Calculated properties

| Compound | System | Theory | Remark | Result |
|---|---|---|---|---|
| hcp Ru(10-10) surface with a single Al adatom per surface supercell | cleaved so that the top layer lies 0.78 Å above the next layer, surface cell of 92 Å² | r²SCAN + Boltzmann transport | this method missed its lab check | diffusivity of surface scattering, 1 - p (0 if perfectly specular) 0.668; one surface's contribution to (ρ − ρ$_{0}$)d in a thick film, averaged over all current directions 4.52 μΩ cm nm; resistivity size-effect coefficient per surface, Δρ × t, thick-film limit, transport along [1-210] 5.54 μΩ cm nm; resistivity size-effect coefficient per surface, Δρ × t, thick-film limit, transport along [0001] 3.48 μΩ cm nm; diffuse scattering cross-section per defect, σ$_{diff}$ 19.7 Å²; surface-defect resistivity increase times thickness, referred to the clean surface, per 1 nm⁻² of defects 1.33 μΩ cm nm |
| clean, flat (001) facet of Os$_{2}$Al$_{3}$-structured Ru$_{2}$Al$_{3}$ with Al termination | cleaved so that the top layer lies 1.26 Å above the next layer, (Ru), 1×1 cell | r²SCAN + Boltzmann transport | this method missed its lab check on pure metals | diffusivity of surface scattering, 1 - p (0 if perfectly specular) 0.003; (ρ − ρ$_{bulk}$)·d per surface of a thick film 0.05 μΩ cm nm; unrelaxed 1 − p, with p the Fuchs specularity parameter (0 for specular reflection) 0.002; resistivity increase due to surface scattering times film thickness, per surface, for thick films with specularity set to zero 17.13 μΩ cm nm |
| Al-terminated A15 Mo3Al(111) with a flat, clean surface | minimal surface repeat unit | r²SCAN + Boltzmann transport | this method missed its lab check on pure metals | diffusivity of surface scattering, 1 - p (0 if perfectly specular) 1.154; (ρ − ρ$_{bulk}$)·d per surface of a thick film 26.75 μΩ cm nm; unrelaxed 1 − p, with p the Fuchs specularity parameter (0 for specular reflection) 1.183; resistivity increase due to surface scattering times film thickness, per surface, for thick films with specularity set to zero 23.19 μΩ cm nm |
| clean, flat bcc W(110) surface | slab supercell with a 114 Å² surface area per side | r²SCAN + Boltzmann transport | this method missed its lab check | diffusivity of surface scattering, 1 - p (0 if perfectly specular) 0.041; one surface's contribution to (ρ − ρ$_{0}$)d in a thick film, averaged over all current directions 0.59 μΩ cm nm; resistivity size-effect coefficient per surface, Δρ × t, thick-film limit, transport along [001] 0.47 μΩ cm nm; resistivity size-effect coefficient per surface, Δρ × t, thick-film limit, transport along [1-10] 0.71 μΩ cm nm; unrelaxed 1 − p, with p the Fuchs specularity parameter (0 for specular reflection) 0.048; resistivity increase due to surface scattering times film thickness, per surface, for thick films with specularity set to zero 14.54 μΩ cm nm |
| PtSi(010) in the MnP structure with 8.2 × 10^14 O atoms/cm², deposited at random and then annealed | mean over 2 configurations, 134 Å² surface unit cell | PBEsol + Boltzmann transport | the same calculation in r2SCAN missed its lab check on pure metals | diffusivity of surface scattering, 1 - p (0 if perfectly specular) 0.616; one surface's contribution to (ρ − ρ$_{0}$)d in a thick film, averaged over all current directions 18.43 μΩ cm nm; resistivity size-effect coefficient per surface, Δρ × t, thick-film limit, transport along [100] 19.81 μΩ cm nm; resistivity size-effect coefficient per surface, Δρ × t, thick-film limit, transport along [001] 17.11 μΩ cm nm |
| Si-terminated fluorite CoSi2(111) roughened by 0.5 monolayer of its own atoms on random lattice sites | mean of 2 samples, cut with its top layer 0.77 Å above the next (Co) layer, 147 Å² surface cell | PBEsol + Boltzmann transport | the same calculation in r2SCAN missed its lab check on pure metals; a lower electronic state was found but not used | diffusivity of surface scattering, 1 - p (0 if perfectly specular) 0.798; (ρ − ρ$_{bulk}$)·d per surface of a thick film 14.84 μΩ cm nm |
| Al-terminated θ-CuAl2(110) with one adsorbed F atom per cell | cut with its top layer 1.35 Å above the next (Al) layer, termination variant 1, 163 Å² surface cell | LAK + Boltzmann transport | the same calculation in r2SCAN missed its lab check on pure metals | diffusivity of surface scattering, 1 - p (0 if perfectly specular) 0.486; one surface's contribution to (ρ − ρ$_{0}$)d in a thick film, averaged over all current directions 6.53 μΩ cm nm; resistivity size-effect coefficient per surface, Δρ × t, thick-film limit, transport along [001] 5.46 μΩ cm nm; resistivity size-effect coefficient per surface, Δρ × t, thick-film limit, transport along [1-10] 7.59 μΩ cm nm; diffuse scattering cross-section per defect, σ$_{diff}$ 15.4 Å²; surface-defect resistivity increase times thickness, referred to the clean surface, per 1 nm⁻² of defects 2.07 μΩ cm nm |
| C54 TiSi2(001) with 8.3 C atoms per nm², deposited at random and annealed | mean of 2 samples, 157 Å² surface cell, with a the shortest axis and c the longest | PBEsol + Boltzmann transport | the same calculation in r2SCAN missed its lab check on pure metals; the bare face reconstructs in this cell | diffusivity of surface scattering, 1 - p (0 if perfectly specular) 0.812; one surface's contribution to (ρ − ρ$_{0}$)d in a thick film, averaged over all current directions 13.40 μΩ cm nm; resistivity size-effect coefficient per surface, Δρ × t, thick-film limit, transport along [100] 14.68 μΩ cm nm; resistivity size-effect coefficient per surface, Δρ × t, thick-film limit, transport along [010] 12.11 μΩ cm nm |